First-principles data

compound  symmetry  case  theory  remark  result
AlN  -  Sr replacing Al, M_tot = 2 μ_B at q = +1, M_tot = 1 μ_B at q = 0  HISS  such values missed their lab check  E(q = +1, R_eq of q = 0) − E(q = +1, R_eq of q = +1) 0.90 eV; mean number of phonons emitted (Huang–Rhys factor) on relaxing in charge state +1 from the charge 0 geometry 20; energy of the effective phonon mode at charge +1, 1D configuration coordinate for the +1/0 transition 39 meV; E(q = 0, R_eq of q = +1) − E(q = 0, R_eq of q = 0) 0.92 eV; mean number of phonons emitted (Huang–Rhys factor) on relaxing in charge state 0 from the charge +1 geometry 19; energy of the effective phonon mode at charge 0, 1D configuration coordinate for the +1/0 transition 42 meV
β-Ga2O3  C2/m  F on O's site next to a vacancy of Ga, on the Ga site with 4 O neighbours at a mean 1.84 Å and the O site with 3 Ga neighbours at a mean 1.91 Å, net spin 2 μB at charge 0 and 1 μB at charge -1  DFT-HSE06  such values missed their lab check  E(q = 0, R_eq of q = -1) − E(q = 0, R_eq of q = 0) 1.02 eV; mean number of phonons emitted (Huang–Rhys factor) on relaxing in charge state 0 from the charge -1 geometry 24; energy of the effective phonon mode at charge 0, 1D configuration coordinate for the 0/-1 transition 35 meV; E(q = -1, R_eq of q = 0) − E(q = -1, R_eq of q = -1) 1.51 eV; mean number of phonons emitted (Huang–Rhys factor) on relaxing in charge state -1 from the charge 0 geometry 36; energy of the effective phonon mode at charge -1, 1D configuration coordinate for the 0/-1 transition 38 meV
alpha-Al2O3  -  Ta replacing Al, M_tot = 1 μ_B at q = +1, M_tot = 2 μ_B at q = 0  DD-r2SCAN  such values missed their lab check  E(q = +1, R_eq of q = 0) − E(q = +1, R_eq of q = +1) 1.23 eV; mean number of phonons emitted (Huang–Rhys factor) on relaxing in charge state +1 from the charge 0 geometry 16; energy of the effective phonon mode at charge +1, 1D configuration coordinate for the +1/0 transition 71 meV; E(q = 0, R_eq of q = +1) − E(q = 0, R_eq of q = 0) 1.24 eV; mean number of phonons emitted (Huang–Rhys factor) on relaxing in charge state 0 from the charge +1 geometry 16; energy of the effective phonon mode at charge 0, 1D configuration coordinate for the +1/0 transition 67 meV
GaN  -  S replacing N complexed with Sn replacing Ga, μ_tot(q = +2) = 0 μB, μ_tot(q = +1) = 1 μB, q = +2 in a metastable atomic configuration  DD-r2SCAN  the pair isn't bound at some charges; such values missed their lab check  E(q = +2, R_eq of q = +1) − E(q = +2, R_eq of q = +2) 0.93 eV; mean number of phonons emitted (Huang–Rhys factor) on relaxing in charge state +2 from the charge +1 geometry 33; energy of the effective phonon mode at charge +2, 1D configuration coordinate for the +2/+1 transition 25 meV; energy of the effective phonon mode at charge +1, 1D configuration coordinate for the +2/+1 transition 26 meV; free-to-bound emission linewidth at 0 K (hole capture in charge state +1) 0.42 eV
rhombohedral LaAlO3  R-3c  Ti on Al's site, net spin 0 μB at charge +1 and 1 μB at charge 0  DFT-r2SCAN  such values missed their lab check  E(q = +1, R_eq of q = 0) − E(q = +1, R_eq of q = +1) 0.92 eV; mean number of phonons emitted (Huang–Rhys factor) on relaxing in charge state +1 from the charge 0 geometry 19; energy of the effective phonon mode at charge +1, 1D configuration coordinate for the +1/0 transition 40 meV; E(q = 0, R_eq of q = +1) − E(q = 0, R_eq of q = 0) 0.86 eV; mean number of phonons emitted (Huang–Rhys factor) on relaxing in charge state 0 from the charge +1 geometry 18; energy of the effective phonon mode at charge 0, 1D configuration coordinate for the +1/0 transition 39 meV
β-Si3N4  -  B replacing Si complexed with O replacing N, N sublattice position coordinated by 3 Si atoms, mean separation 1.73 Å, total spin magnetization 0 μB (charge state 0), 1 μB (charge state -1)  HISS  one charge is never the lowest (negative U); such values missed their lab check  E(q = 0, R_eq of q = -1) − E(q = 0, R_eq of q = 0) 1.62 eV; mean number of phonons emitted (Huang–Rhys factor) on relaxing in charge state 0 from the charge -1 geometry 20; energy of the effective phonon mode at charge 0, 1D configuration coordinate for the 0/-1 transition 78 meV; energy of the effective phonon mode at charge -1, 1D configuration coordinate for the 0/-1 transition 71 meV; free-to-bound emission linewidth at 0 K (hole capture in charge state -1) 0.93 eV
low quartz (SiO2)  -  Zr replacing Si complexed with Zr replacing Si, M_tot = 1 μ_B at q = +1, M_tot = 0 μ_B at q = 0  HISS  it has rearranged away from the named sites; the pair isn't bound at some charges; such values missed their lab check  E(q = 0, R_eq of q = +1) − E(q = 0, R_eq of q = 0) 2.33 eV
ordered Hf0.5Zr0.5O2  Pc  Sc replacing Hf complexed with interstitial H, M_tot = 0 μ_B at q = 0, M_tot = 1 μ_B at q = -1  DFT-r2SCAN  one charge is never the lowest (negative U); one charge would lose its carrier to a band; from an extrapolated curve; such values missed their lab check  E(q = -1, R_eq of q = 0) − E(q = -1, R_eq of q = -1) 0.86 eV; mean number of phonons emitted (Huang–Rhys factor) on relaxing in charge state -1 from the charge 0 geometry 19